First-principles data

r²SCAN+rVV10 gives the PBrCl4 (221) surface [P4/nmm, no. 129] a specific surface energy of 0.20 J m⁻². r²SCAN gives the BeAl2SiN4 (210) surface [Pmn21, no. 31] a specific surface energy of 2.33 J m⁻². r²SCAN predicts that the Cu2SiS3 (100) surface [Cmc21, no. 36] has a specific surface energy of 0.26 J m⁻². r²SCAN+rVV10 gives the InSn3Sb (101) surface [Imma, no. 74] a specific surface energy of 0.62 J m⁻².